Calculated properties

r²SCAN gives Sc4Ir3Zn [I4/mmm] an interband contribution to ε2 at 0.5 eV of 75, an interband contribution to ε2 at 0.75 eV of 54, an interband contribution to ε2 at 1 eV of 50, an interband contribution to ε2 at 1.25 eV of 42, an interband contribution to ε2 at 1.5 eV of 22 and an interband contribution to ε2 at 2 eV of 10.
r²SCAN predicts that Ag3Zn6Ga2 [C2/m] has an interband contribution to ε2 at 3 eV of 7.9 and an interband contribution to ε2 at 5 eV of 2.4.
r2SCAN+rVV10 predicts that CaLaY2Sb4 [P2/m] has an interband contribution to ε2 at 3 eV of 7.4 and an interband contribution to ε2 at 5 eV of 8.9.
r²SCAN gives Sc2IrGa [P4/mmm] an interband contribution to ε2 at 3 eV of 12 and an interband contribution to ε2 at 5 eV of 13.
r²SCAN gives BaCaMg2Ag4 [R-3m] an interband contribution to ε2 at 3 eV of 3.6 and an interband contribution to ε2 at 5 eV of 3.4.
r²SCAN predicts that BaSrSi4 [C2221] has an interband contribution to ε2 at 3 eV of 17 and an interband contribution to ε2 at 5 eV of 9.0.
r²SCAN predicts that TiNiP2 [P4/nmm] has an interband contribution to ε2 at 0.5 eV of 62, an interband contribution to ε2 at 0.75 eV of 42, an interband contribution to ε2 at 1 eV of 39, an interband contribution to ε2 at 1.25 eV of 40, an interband contribution to ε2 at 1.5 eV of 37 and an interband contribution to ε2 at 2 eV of 28.
r²SCAN gives Ti6RhC4 [Cmcm] an interband contribution to ε2 at 3 eV of 16 and an interband contribution to ε2 at 5 eV of 11.
r²SCAN gives MoRhIr6 [P-6m2] an interband contribution to ε2 at 0.5 eV of 160, an interband contribution to ε2 at 0.75 eV of 87, an interband contribution to ε2 at 1 eV of 64, an interband contribution to ε2 at 1.25 eV of 44, an interband contribution to ε2 at 1.5 eV of 36 and an interband contribution to ε2 at 2 eV of 37.
r²SCAN gives Ruddlesden-Popper Sr2IrO4 an interband contribution to ε2 at 3 eV of 3.2 and an interband contribution to ε2 at 5 eV of 3.1.
r2SCAN+rVV10 predicts that Y5IrTe4 [I4/mmm] has an interband contribution to ε2 at 0.5 eV of 24, an interband contribution to ε2 at 0.75 eV of 16, an interband contribution to ε2 at 1 eV of 12, an interband contribution to ε2 at 1.25 eV of 6.0, an interband contribution to ε2 at 1.5 eV of 3.5 and an interband contribution to ε2 at 2 eV of 3.7.
r²SCAN predicts that Y5NiCu4 [P4/mmm] has an interband contribution to ε2 at 0.5 eV of 57, an interband contribution to ε2 at 0.75 eV of 44, an interband contribution to ε2 at 1 eV of 25, an interband contribution to ε2 at 1.25 eV of 14, an interband contribution to ε2 at 1.5 eV of 7.4 and an interband contribution to ε2 at 2 eV of 6.5.